Computed values

HfZr₂Al in P4/mmm by GGA-PBE -> ΔHf -0.28 eV atom⁻¹